Rh2Pd in P-3m1, no. 164 was studied in r2SCAN meta-GGA, where its density of states at the Fermi level equals 1.63 per eV per atom.
AgCd2GaTe4 in I-42m, no. 121 was studied in r2SCAN+rVV10, where its bulk-to-shear modulus ratio equals 3.00, its longitudinal sound velocity equals 3.35 km s⁻¹, its transverse acoustic velocity equals 1.61 km s⁻¹, its mean sound speed equals 1.81 km s⁻¹, its Debye temperature T_D equals 169 K and its amorphous limit of the lattice thermal conductivity equals 0.36 W/m-K.
Within r2SCAN meta-GGA, Y3Pd12Al in P4/mmm, no. 123 is found to have an electric field gradient V_zz at Al of -0.58 ×10²¹ V/m², an Al quadrupolar asymmetry parameter η_Q of 0.00, a magnitude of the Al quadrupole coupling constant of 2.04 MHz and a highest-frequency Al NQR line of 0.612 MHz.
Within r2SCAN meta-GGA, Sc5HfAs6 in C2/m is found to have a density of states at the Fermi level of 0.18 per eV per atom.
C2H12F6N2Si in C2/c was studied in r2SCAN+rVV10, where its electric field gradient V_zz at N equals 2.08 ×10²¹ V/m², its N quadrupolar asymmetry parameter η_Q equals 0.16, its magnitude of the N quadrupole coupling constant equals 1.03 MHz, its highest-frequency N NQR line equals 0.811 MHz, its electric field gradient V_zz at Si equals 0.60 ×10²¹ V/m² and its Si quadrupolar asymmetry parameter η_Q equals 0.65.
Within r2SCAN meta-GGA, BaZnGa3 in I4mm, no. 107 is found to have a shear modulus G of 32.0 GPa, a Young's modulus E of 79.9 GPa, a ν of 0.25, a D_calc of 6.19 g/cm³, an incompressibility K of 53.0 GPa and a universal anisotropic index of 0.36.
Pd2PtBi2 in R-3m was studied in r2SCAN meta-GGA, where its bare Drude plasma energy equals 6.07 eV, its minimum unscreened plasma energy over polarizations equals 5.42 eV, its position of the lowest plasmon resonance equals 11.18 eV, its plasmonic figure of merit −ε′/ε″ at 633 nm equals 0.65, its opaque-surface solar absorptance α_sol equals 31 % and its daylight transmission at 10 nm thickness equals 25 %.
Within r2SCAN meta-GGA, Ba3In2TeO9 in Immm is found to have an average Bader volume of Ba of 22.3 Å^3, an average Bader volume of In of 11.1 Å^3, an average Bader volume of Te of 8.4 Å^3 and an average Bader volume of O of 13.4 Å^3.
CuAg3Zn12 in P4/mmm, no. 123 was studied in r2SCAN meta-GGA, where its volume-specific absorption cross-section σ_abs/V of a small sphere in H₂O (400–700 nm) equals 9.1 μm²/μm³ and its volume-specific absorption cross-section σ_abs/V of a small sphere in H₂O (700–1350 nm) equals 2.2 μm²/μm³.
Within r2SCAN meta-GGA, KNaCuCl3 in Cmcm is found to have an average Bader volume of K of 21.3 Å^3, an average Bader volume of Na of 8.8 Å^3, an average Bader volume of Cu of 14.6 Å^3 and an average Bader volume of Cl of 32.2 Å^3.
SbAsP2 in Cm, no. 8 was studied in r2SCAN+rVV10, where its theoretical direct gap E_g^dir equals 0.38 eV and its theoretical electronic band gap E_g with SOC included equals 0.15 eV.
Ca3GdTi4O12 in Pm, no. 6 was studied in r2SCAN+U, where its n(O 2p) per atom summed over filled states equals 5.0 and its E_F-referenced center of mass of the occupied O 2p partial DOS equals -5.38 eV.
Within r2SCAN+U+rVV10 shifted to the HSE06 gap, MnHfBr6 in P-31c, no. 163 is found to have an ordinary refractive index at 589 nm of 2.10 and a real part of the refractive index for E ∥ c at 589 nm of 2.06.
Within r2SCAN meta-GGA, Hf4GeC3 in P63/mmc, no. 194 is found to have a real part of the dielectric constant at a wavelength of 633 nm of 0.79 and a dielectric loss factor ε″ at 633 nm wavelength of 17.
Within r2SCAN meta-GGA, K3NaV2O7 in C2/m, no. 12 is found to have an elastic stiffness constant C46 of -0.3 GPa.
Within r2SCAN meta-GGA, TaAu2Zn in P4/mmm is found to have a DOS at E_F with SOC of 0.62 per eV per atom.
KNaWF6 in P-31c, no. 163 was studied in r2SCAN+U, where its site-projected magnetic moment of W equals 0.96 μB and its site-projected magnetic moment of F equals 0.03 μB.
Within r2SCAN shifted to the HSE06 gap, shimazakiite-4O (calcium pyroborate) is found to have a refractive index in the long-wavelength limit of 1.64, an optical permittivity ε_opt of 2.70, a refractive index at 589 nm of 1.66, an optical anisotropy Δn in the long-wavelength limit of 0.051, an optical birefringence at 589 nm of 0.053 and an Abbe number of 66.
Within r2SCAN meta-GGA, CaYCuSe3 in Cmcm, no. 63 is found to have a ⟨q_Bader⟩(Ca) of 1.53 e, a ⟨q_Bader⟩(Y) of 1.94 e, a ⟨q_Bader⟩(Cu) of 0.27 e and a ⟨q_Bader⟩(Se) of -1.25 e.
(ClO2)RuF6 in P2/c, no. 13 was studied in r2SCAN+rVV10, where its elastic stiffness constant C44 equals 10.0 GPa, its elastic stiffness constant C55 equals 8.5 GPa, its elastic stiffness constant C66 equals 7.2 GPa, its elastic stiffness constant C15 equals 3.6 GPa, its elastic stiffness constant C25 equals 2.1 GPa and its elastic stiffness constant C35 equals -1.3 GPa.
Within HSE06 hybrid DFT, K2AgLaCl6 in P21/c, no. 14 is found to have a theoretical band-gap energy of 5.11 eV.
Within r2SCAN meta-GGA, ScHfCu2Sn2 in P3m1 is found to have an electric field gradient V_zz at Sc of -2.28 ×10²¹ V/m², a Sc quadrupolar asymmetry parameter η_Q of 0.00, a magnitude of the Sc quadrupole coupling constant of 12.1 MHz, a highest-frequency Sc NQR line of 2.60 MHz, an electric field gradient V_zz at Hf of -12.8 ×10²¹ V/m² and a Hf quadrupolar asymmetry parameter η_Q of 0.00.
Within r2SCAN meta-GGA, Al2AsP in I-42d, no. 122 is found to have a mean atomic volume of 21.7 Å^3/atom.
Within r2SCAN+rVV10 shifted to the HSE06 gap, Hg3SiS2F6 in P-3m1, no. 164 is found to have a refractive index in the long-wavelength limit of 1.95, an optical permittivity ε_opt of 3.82, a refractive index at 589 nm of 2.01, an optical anisotropy Δn in the long-wavelength limit of 0.161, an optical birefringence at 589 nm of 0.179 and an Abbe number of 25.